Simulation summary

Task: estimate the r²SCAN+D3(BJ) result for C3H5N9 [No. 2] (remark: doubtful).
Answer: mh* (harmonic average over directions) 5.390 m₀

Q: What does r²SCAN give for In2Te [Fmm2]?
A: The cell length a is 4.528 angstrom, the b lattice parameter is 12.17 angstrom, the lattice parameter c is 7.147 angstrom, the D_calc is 6.025 g/cm3 and the average nearest-neighbor distance ⟨dNN⟩ is 3.090 angstrom.
In experiments on In2Te (phase not stated), the density is 6.47 g/cm³.